Computed values

L12 trinickel silicide was studied in GGA-PBEsol, where its ⟨vF⟩ equals 1.680 10⁵ m/s.